[DFT (PBEsol)] wurtzite magnesium oxide (P63mc): E − E_rocksalt = 114.9 meV per atom